Q: What does PBEsol+D3(BJ)-ATM give for GaAlBN3 (Imm2)?
A: The K_0 is 244 GPa.

Task: estimate the r2SCAN+D3(BJ) result for monoclinic AgCuBr2Cl2 (C2) (remark: not the ground state; doubtful).
Answer: K_0 19 GPa